Simulation summary

At the r2SCAN level, a (110)-oriented surface of calcium gallium titanium nitride (CaGaTiN3) [Cc, no. 9] (remark: may be polar) shows a γ_surf of 1.5 J/m2.